TiO2 (P3_221, No. 154)
functional: revPBE
electron band mass: 1.19 mₑ
measured: TiO2 (anatase, I41/amd): electron mass 1 m_e (smallest effective mass, slightly oxygen-deficient)

MgZn2Se3 (P3m1)
functional: MACE-MPA-0 (machine-learned potential)
remark: without LO-TO splitting
maximum zone-center phonon frequency (no LO-TO splitting): 300 cm⁻¹